With PBE, we obtain for Zr₂LaNaO₆ (I4̄2m) (under biaxial strain of +2% in the (001) plane) a strain along the (001) plane normal of -1.120 %.